Within RPBE//rev-vdW-DF2, H$_2$O* + F* → HF* + OH* on Ru(0001) (11.8 F/nm² precoverage) (slab cell with a surface area of 1.02 nm²) (remark: not checked against measurements; an adsorbed state may be short-lived) is found to have a ΔE of reaction with adsorbates at infinite separation of 0.66 eV.

The ligand transfer F* + TiCl4 → Cl* + TiFCl3, which hands Cl to a top Ga atom (originally bonded to 3 N and 3 F) on GaN(0001), with three F for every four top Ga atoms (1.40 nm² cell) was studied in HSE06-D3(BJ)//r2SCAN+rVV10 (remark: not checked against measurements; the polar slab has an unscreened field), where its ΔE$_{rxn}$ (separated reactants → separated products, lowest-energy surface configuration found) equals -0.79 eV.